tetragonal N₂TiZr (#123), Hf atom occupying a Ti lattice site (Hf_{Ti}), substitution level 1/8 by DFT (PBEsol) => mean density of states in a window of roughly ±0.4 eV centred on EF 0.380 states/eV per atom
Ti3SeS2 (P-6m2), Mn substituting for Ti (next to 3 S and 3 Se), 1 in 12 by AM05 => mean density of states in a window of roughly ±0.4 eV centred on EF 0.442 states/eV per atom, spin polarisation of the electronic states near the Fermi level 13.53 %, cell spin magnetic moment 2.885 Bohr magnetons, maximum local spin moment 3.240 Bohr magnetons
boehmite (AlHO₂) (#36), free-standing 2D crystal, 2-layer by MACE-MPA-0+D3(BJ) (machine-learned potential) => cleavage energy Ecl 1.09 J m⁻²
orthorhombic Bi₂Li₉Sb (#71) by BLYP => mean atomic volume 19.1 Å^3/atom